First-principles data

Crystal  Space group  System  Theory  Remark  Result
amorphous oxide with a metal composition of In:Ga:Zn = 4:2:3  -  In atom (bonded to 6 O; 3.67 Å from the defect) at an O vacancy holding one H (charge -1; as H on metal; the missing O was bonded to 2 In and 1 Zn; nearest metals In at 1.7 Å, In at 2.1 Å, Zn at 2.1 Å, In at 3.4 Å and In at 3.5 Å)  r²SCAN  such values missed their lab check, which had only other elements; a learned potential made the glass; metals trap two of the electrons, and in HSE06 such forms are almost never as stable as charge +1; the sign means little, as η is near 1  quadrupole coupling C_Q of ¹¹⁵In 91 MHz; field-gradient asymmetry η 0.91
GaP  -  Au on the Ga site (AuGa), net spin 1 μB at charge -1 and 0 μB at charge -2  HSE06  such values missed their lab check  relaxation energy (charge -1, from the geometry of charge -2) 0.15 eV; Huang Rhys factor (charge -1, from the geometry of charge -2) 8.4; effective phonon energy (charge -1, along the -1/-2 configuration coordinate) 16 meV; relaxation energy (charge -2, from the geometry of charge -1) 0.15 eV; Huang Rhys factor (charge -2, from the geometry of charge -1) 8.4; effective phonon energy (charge -2, along the -1/-2 configuration coordinate) 16 meV
α-quartz SiO2(0001) with 9.7 geminal silanols per nm²  -  etch step (*O)SiF3 + NH3(g) → *OH + SiF3(NH2)(g) (NH3 breaking the last Si-O back bond; once the site has reacted with 1 HF), 1.44 nm² cell  HSE06-D3(BJ)//r²SCAN+rVV10  r2SCAN+rVV10 missed its lab check on barriers; a higher saddle may lie on the way  activation barrier (from the adsorbed state) 1.35 eV; transition-state energy (relative to the separated reactants) 0.59 eV; reverse barrier (from an intermediate) 0.66 eV
H2O⁺ + B⁻ ion-pair channel in gas-phase electron–B(OH2) collisions  -  -  r²SCAN-D4//ωB97X-D3(BJ)  not checked against measurements; the neutral has a lower form  thermochemical threshold energy at 0 K 12.16 eV
3C-SiC  F-43m  Si vacancy (VSi), net spin 1 μB at charge +1 and 0 μB at charge 0  HISS  the same atoms are lower as another defect; may be a broken-symmetry spin state; the spin is unsure; such values missed their lab check  effective phonon energy (charge +1, along the +1/0 configuration coordinate) 59 meV; relaxation energy (charge 0, from the geometry of charge +1) 0.39 eV; Huang Rhys factor (charge 0, from the geometry of charge +1) 5.6; effective phonon energy (charge 0, along the +1/0 configuration coordinate) 62 meV; emission width at 0 K (electron capture at charge +1) 0.41 eV
SiBr2I_ads → SiBr2_ads + I_ads on silicon-terminated tetragonal MoSi2(112)  -  -  optB88-vdW//rev-vdW-DF2  the same calculation in rev-vdW-DF2 missed its lab check; the saddle is mainly another motion than the bond's breaking  activation barrier from the adsorbed reactant 0.16 eV
F_O defect in amorphous Ga2O3  -  mean over sites  r²SCAN  a learned potential made the glass; not checked against measurements  transition level below conduction band (+1/-1) -0.22 eV
ferroelectric t-KNbO3(001) (P4mm) between (001)-oriented aluminum plates with no voltage across them  -  16 cation planes thick, ending in NbO2 below and KO above, fcc Al strained to fit the film, abrupt single-domain model  LDA on r²SCAN+rVV10 geometries  not checked against measurements; an electrode reconstructed; sensitive to the k-mesh; carriers spilled into the film in r2SCAN+rVV10, so barriers and fields reflect a pinned band edge, not the interface; such voltages were far off in lab checks, mostly with the wrong sign  built-in voltage (top electron barrier minus bottom, at zero displacement field) 0.21 V
hafnon (HfSiO4)  -  oxygen divacancy (VO–VO), charge -3, spin 1/2, about C1 symmetry, nucleus: Si with 4 O at 1.59 to 1.64 Å, 3.21 Å from the atom with the most spin  r²SCAN on HSE06 geometries  -  net spin on the atom (in its Voronoi cell) 0.006 electrons
thermal ALD cycle RuCp2/purge/O3/purge for Ru growth on Ru(0001)  -  doses: 10 Pa for 2 s then 100 Pa for 10 s, with 5 s purges  a mean-field microkinetic model on RPBE//rev-vdW-DF2 (worse than guessing on published processes)  this model missed its lab check; the model has no sink for the precursor's carbon, so any that stays limits growth; etching; that may be false, as this functional puts deposition too far uphill; etching may be this functional's error  net Ru growth per cycle (400 °C) -1.1 atoms/nm²
stack of MoS2, MoS2 and WS2 (bottom to top) in AbA CaC BcB stacking  -  sites lettered from the bottom, anions in capitals, strained to a common lattice  LDA  not checked against measurements  lattice constant 3.124 Å; electrostatic potential step (vacuum above minus below) 207.3 mV; out-of-plane 2D polarization (positive upward) 1.835 pC/m
gas-phase ion-pair formation e⁻ + ZrMe2 → ZrMe⁺ + CH3⁻ + e⁻  -  -  CCSD(T)//ωB97X-D3(BJ)  not checked against measurements; a ground state's spin is unsure  thermochemical threshold energy at 0 K 9.07 eV
gas-phase dissociative ionization e⁻ + Ir(thd)(CO) → Ir(thd)⁺ + CO + 2 e⁻  -  thd: 2,2,6,6-tetramethyl-3,5-heptanedionato  r²SCAN-D4//ωB97X-D3(BJ)  not checked against measurements  thermochemical threshold energy at 0 K 10.11 eV
gaseous Se(iPr)2  -  name: diisopropylselenium  ωB97X-D3(BJ)  -  Se-C distance (center to ligand) 1.954 Å; C-Se-C angle 101 degrees
structurally rearranged fluorine-bearing amorphous HfO2 that has adsorbed 1.7 HF molecules per square nanometer  -  1.20 nm² cell  r²SCAN+rVV10  a rebuilt layer, which a real surface needn't reach; one patch of a glass that a learned potential made  shift of the vacuum level from the unmodified surface (against the potential deep in the slab) -0.74 eV
the gas-phase dissociative electron attachment e⁻ + ZrCl3(OAc) → ZrCl3 + OAc⁻  -  -  B2GP-PLYP-D3(BJ)//ωB97X-D3(BJ)  not checked against measurements  thermochemical threshold energy at 0 K 2.21 eV